Calculated properties

formula & space group & system & theory & remark & result \\
\hline
t-HfO2 & - & interstitial chromium & r2SCAN & this charge state isn't settled & d_NN(Cr–O) at q = +6 1.75 Å; d_NN(Cr–O) at q = +5 1.79 Å; d_NN(Cr–O) at q = +4 1.80 Å; d_NN(Cr–O) at q = +3 1.93 Å; d_NN(Cr–O) at q = +1 2.02 Å; d_NN(Cr–O) at q = 0 2.03 Å \\
an O vacancy near the interface of monoclinic HfO2(001) on amorphous SiO2 & - & 2.0 Å into the amorphous SiO2 from interface 1, at a site bonded to 2 Si, Fermi level at the VBM of monoclinic HfO2, against O2 molecules & r2SCAN & one site in one model; not checked against measurements & E^f (q = +2) -1.08 eV; E^f (q = +1) 2.35 eV \\
amorphous SiO2 film on a β-Ga2O3(-201) substrate & - & Ga atom (bonded to 4 O at 1.83 to 1.88 Å; 5.2 Å into the β-Ga2O3 from the interface) in a stack & HSE06 & one small model of the interface & IAO atomic charge of gallium in the electronic ground state 1.14 e \\
ZrO2 (Pca2₁) doped with Si at 6.25% of the cation sublattice & - & (001) film at -1% biaxial strain, one quasi-random Zr30Si2O64 cell, single domain, axis 1 the long one and 3 along the polarization as counted from fluorite & PBEsol & not checked against measurements & effective piezoelectric coefficient d33,f of a clamped film along the film normal -3.62 pm/V \\
Hf in place of one Si atom 2.7 Å below the Si-terminated IrSi(011) surface & - & axes b < a < c & rev-vdW-DF2 & a whole plane shifted sideways, so it may depend on the slab's size & h_Hf above the clean-surface top atomic plane -2.33 Å; deviation of the hafnium atom from the regular lattice position 0.35 Å; nearest-neighbor Hf–Ir distance 2.52 Å; nearest-neighbor Hf–Si distance 2.97 Å; Bader charge on Hf 1.68 e; largest host-lattice atomic displacement u_max 0.58 Å \\
gaseous CoCl2(NHMe2) & - & name: dichloro(dimethylamine)cobalt & r2SCAN-D4//ωB97X-D3(BJ) & not checked against measurements & vertical ionization energy 8.52 eV; ionization energy (adiabatic) 8.28 eV; VEA 1.35 eV; adiabatic electron affinity (AEA) with the anion as a loose complex of fragments 1.51 eV \\
atomic N adsorbed on Si(100)-(2×1), with one F on each dimer atom & - & coverage 0.85 per nm² & r2SCAN+rVV10 & the gap nearly closes, so it's sensitive to the cell and method; a bond of the surface opens & shortest bond from adsorbate N to surface Si 1.65 Å \\
thermal ALD of Ni2Si on Ni-terminated δ-Ni2Si(100) (axes b < a < c) from NiCp(NO), then SiH2I2 & - & doses: 10 Pa for 2 s then 100 Pa for 10 s, with 5 s purges & a mean-field microkinetic model on r2SCAN+rVV10//rev-vdW-DF2 (worse than guessing on published processes) & this model missed its lab check; the precursor already loosens a ligand as it lands; the model has no sink for the precursor's carbon, so any that stays limits growth; some by-products' volatility is assumed; saturation is unsure, as dense layers rebuild the surface; self-limited growth, off the film's composition, with solid Si3N4 favoured & net areal density of Ni atoms added per cycle at 100 °C 1.4 atoms/nm²; net areal density of Si atoms added per cycle at 100 °C 2.9 atoms/nm² \\
amorphous In-Ga-Zn-O (In:Ga:Zn = 4:2:3) & - & O atom (neighbours In at 2.09 Å (which has 5 O), In at 2.12 Å (5 O), In at 2.20 Å (6 O); H at 2.30 Å; 2.3 Å from the defect) at interstitial H (charge -1; as H on metal; nearest metals Zn at 1.6 Å, In at 1.9 Å, In at 2.4 Å, In at 3.1 Å and In at 3.2 Å) & r2SCAN & not checked against measurements; a learned potential made the glass; usually not the lowest form at this charge; includes a lasting rearrangement of the glass; without the cell's charged background, about 0.2 eV higher per unit of positive charge; with the core hole its sign may differ & initial-state ΔBE(O 1s) vs. the O mean in the defect-free film -0.53 eV; initial-state chemical shift of the O 1s XPS binding energy from the same atom's defect-free value -0.61 eV \\
AlMe3 adsorbed on bare β-Ga2O3(010) & - & coverage 0.73 per nm², intact & HSE06-D3//r2SCAN+rVV10 & not checked against measurements; partly dissociated, with a bond stretched by over 18%; the surface is metastable, as it has a lower form; at best metastable, as a reacted form is lower in r2SCAN+rVV10 & binding energy relative to ½ Al2Me6(g) (negative = more stable than the free dimer) -2.18 eV \\
initially bare NiAl(110), after adsorbing 13.0 F per nm² & - & 0.92 nm² cell & r2SCAN+rVV10 & a rebuilt layer, which a real surface needn't reach & initial-state mean Bader charge of the surface aluminum atoms that go on to bond 1 added F 2.00 e; avg. Bader partial charge, surface Al carrying 1 added F, after modification 1.94 e; d_bb(Al–Ni), mean over intact back bonds, before modification, surface Al bonded to 1 added F 2.461 Å; mean interatomic distance along intact Al–Ni back bonds in the modified surface, for surface Al binding 1 added F 2.563 Å \\
amorphous In-Ga-Zn-O (In:Ga:Zn = 3:2:1) & - & O atom (bonded to 2 In, 1 Ga and 1 Zn; 2.84 Å from the defect) at an O vacancy (charge +2; the missing O was bonded to 2 In and 1 Zn; nearest metals In at 2.3 Å, In at 2.6 Å, Zn at 2.8 Å, Ga at 2.9 Å and Ga at 3.4 Å) & r2SCAN & such values missed their lab check; a learned potential made the glass & C_Q(¹⁷O) -2.42 MHz; EFG asymmetry parameter η 0.83 \\
SnF4(001) & - & reaction SnCl* + F* + SiCl4(g) → SnCl2* + SiFCl3(g) at a top Sn atom (originally bonded to 6 F), 1.65 nm² cell & RPBE//r2SCAN+rVV10 & not checked against measurements; a state may be metastable & reaction energy for uptake of the ligand -0.06 eV \\
a-InGaZnO4 (cooling rate 3 K/ps) & - & O atom (neighbours Ga at 1.79 Å (which has 3 O), In at 2.14 Å (5 O), In at 2.25 Å (6 O); 1.99 Å from the defect) at an O vacancy (charge +2; the missing O was bonded to 1 In and 2 Ga; nearest metals Ga at 2.2 Å, In at 2.5 Å, Ga at 2.7 Å, Ga at 3.2 Å and In at 3.7 Å), 1 eV broadening, energy scale calibrated to ZnO's measured peak & r2SCAN with half a core hole & not checked against measurements; a learned potential made the glass; includes a lasting rearrangement of the glass & peak absorption cross section at the oxygen K edge (1st peak out of 3) 1.21 Mb; X-ray absorption cross-section σ at the 2nd of 3 O K-edge peaks 1.12 Mb; O K-edge XANES intensity at the top of peak 3 of 3 (as a cross section) 0.46 Mb \\
β-Si3N4(0001) with 6.0 NH2 and 6.0 NH per nm² & - & reaction N-SiH2(NHtBu)* + NH3 → N-SiH2(NH2)* + tBuNH2 (co-reactant's ligand exchange; following N-H* + SiH2(NHtBu)2 → N-SiH2(NHtBu)* + tBuNH2; the grafted Si is bonded to one NH of the surface), 1.50 nm² cell & rev-vdW-DF2//r2SCAN+rVV10 & r2SCAN+rVV10 missed its lab check on barriers & activation barrier from the adsorbed state 1.38 eV; apparent activation energy (TS relative to the separated reactants) 1.03 eV; E_b,rev referenced to the adsorbed products 1.46 eV; overall barrier height, largest energy difference between any state and a later, higher one, counting desorption 1.38 eV \\
gas-phase dissociative electron attachment e⁻ + AlMe2(tBu) → AlMe(tBu) + CH3⁻ & - & - & PBE0-D3(BJ)//ωB97X-D3(BJ) & not checked against measurements & thermochemical threshold at 0 K 3.43 eV \\
an isolated pair of neutral V and Ge atoms & - & lowest electronic state found, head-on collision, by centre-of-mass energy & scalar-relativistic r2SCAN & not checked against measurements & distance of closest approach at 300 eV 0.759 Å; distance of closest approach at 1000 eV 0.532 Å; distance of closest approach at 3000 eV 0.3739 Å \\
HfZrO4 & P-1 & In on Hf's site, an ordered alloy & HSE06 & the host's gap may be too narrow; not checked against measurements & trap level E_t − E_v (+/2+) 0.58 eV; trap depth E_c − E_t (+/2+) 4.87 eV; trap level E_t − E_v (−/+) 0.90 eV; trap depth E_c − E_t (−/+) 4.55 eV \\
p-OSG (SiCOH) with 2 CH3 per 3 Si (cell composition Si27C18O45H54) & - & one Ar atom, at one cell's bottleneck, centred 3.16 Å from the nearest atom of the undisturbed glass, closest contact Ar to H 3.19 Å & rev-vdW-DF2 on r2SCAN+rVV10 geometries & not checked against measurements; the glass is a bond-switching model; the top is approximate, as no saddle converged & permeation energy barrier ΔE_perm (top of the easiest pathway through the glass, with the free gas as zero) -0.09 eV; E_TS − E_min for diffusion (TS: highest point of the easiest path through the glass, min: lowest-energy site) 0.09 eV \\
freestanding (110)-oriented monoclinic ZrO2 (P21/c) thin film with a thickness of 6 cation layers & - & bare & PBEsol on r2SCAN+rVV10 geometries & not checked against measurements & surface energy per unit area (mean of both faces) 1.36 J m⁻²; energy with respect to the bulk monoclinic (P21/c) phase 545.8 meV per cation; size of the vacuum-level shift from one face to the other 0.00 eV \\
gas-phase dissociative ionization e⁻ + GaMeF → GaF + CH3⁺ + 2 e⁻ & - & - & CCSD(T)//ωB97X-D3(BJ) & not checked against measurements & thermochemical threshold at 0 K 10.49 eV \\
hydrogenated amorphous silicon carbon nitride (SiCN:H) with 39 at.% H (model composition Si36N22C28H54) & - & one H2O molecule, at one cell's lowest site, centred 2.08 Å from the nearest atom of the undisturbed glass, closest contact H to H 1.69 Å, at rest & r2SCAN+rVV10 & the glass is a bond-switching model; for the intact gas, which may also react with the glass & net AIM charge on the molecule -0.01 e; longest molecular bond length 0.973 Å; maximum displacement magnitude among the glass matrix atoms 0.32 Å; deformation energy of the glass 0.04 eV \\
removal of SiH3 from gaseous As(SiH3)3 to leave As(SiH3)2 & - & - & ωB97M-V//ωB97X-D3(BJ) & not checked against measurements & bond dissociation energy at 0 K 2.89 eV \\
TiSi2 & Cmcm & interstitial H & r2SCAN & not checked against measurements & formation energy relative to the most stable H site in the extreme Ti-rich limit, where a native defect has zero formation energy 0.99 eV; formation energy relative to the most stable H site in the extreme Si-rich limit, where a native defect has zero formation energy 0.34 eV; formation energy above that of the most favorable H site, for chemical potentials at the middle of their allowed range 0.38 eV \\